Calculated properties

At the GGA-PBEsol level, O at the N position in N1 Re2 in P6<sub>3</sub>/mmc (site fraction 1/8) shows an a of 2.826 Å, a c-axis length of 9.924 Å, an average distance from the dopant site to its 6 nearest neighbors of 2.249 Å and a change in cell volume per atom of 0.877 %.
According to GGA-PBE, Al1 Ga1 In1 N6 Sc2 Y1 in C2 (remark: doubtful) has an electron effective mass of 0.60 m_e.
According to PET-OMAD-S (machine-learned potential), Nb1 Sc1 Si1 in Fmmm has an E<sub>f</sub> of -0.69 eV/atom.
According to WC, Br2 Cs1 K2 N2 O16 Rb1 in C222 (remark: doubtful: it includes the strain energy of another functional's geometry) has an E<sub>f</sub> of -0.31 eV/atom.
According to GGA-PBE, a neutral missing O atom (next to 6 Mg) in Mg2 O3 Zn1 in P-3m1 (24 atoms/cell) has a theoretical largest energy gap near the Fermi level of 1.020 eV and a theoretical energy gap between occupied and unoccupied states of 0.907 eV.
At the PBE+D3(BJ) level, the epsilon-Au<sub>3</sub>In (100) surface (9.6 Å thick) (remark: doubtful: it includes the strain energy of another functional's geometry) shows a γ<sub>surf</sub> of 1.21 J/m².
According to GGA-PBE, the Ga1 In2 O6 Sc1 (11-20) surface in P-6m2 (3.4 Å thick) has an electron affinity χ of 4.22 eV.
According to GGA-PBE, P at the O position in Cd1 Cl1 H1 O1 in P6<sub>3</sub>mc (site fraction 1/8) has a total magnetization of the cell of 1 μB and a maximum local spin moment of 0.517 μB.
At the PET-OMat-S (machine-learned potential) level, C1 Ir4 in Pm-3m shows a V/N of 13.5 Å^3/atom.
According to GGA-PBE, Zn at the Ga position in Al1 As3 Ga2 in Cm (site fraction 1/10) (remark: doubtful) has an energy of substitution of 0.71 eV.
At the GGA-PBEsol level, the rock-salt KF (110) surface (7.5 Å thick) shows an electron affinity χ of 0.86 eV.
According to GGA-PBEsol, Ge at the Bi position (next to 2 La, 7 Li and 1 Y) in Bi4 La1 Li6 Y1 in P2/m (site fraction 1/8) has a theoretical energy gap between occupied and unoccupied states of 0.000 eV.